Computed values

Nb2O5 (Pmma), +1% biaxial strain in the (001) plane by PBEsol -> electron effective mass m* 0.53 m_0 [observed: unstrained Nb2O5 (phase not stated): electron mass 3 m_e (density-of-states)]
C5H4F2OS2 (C2/c) by rVV10 (remark: doubtful) -> electron effective mass m* 2.08 m_0
ZrVCu2Pb4 (P4mm) by HSE06 -> DOS within ~0.2 eV of EF 0.408 states/eV per atom, spin polarization P close to the Fermi level 12.47 %, largest atomic spin magnetic moment 3.044 μ_B
Sr3Hg2P4 (C2/m), +2% biaxial strain in the (010) plane by PBEsol -> volume per atom 24.6 Å^3/atom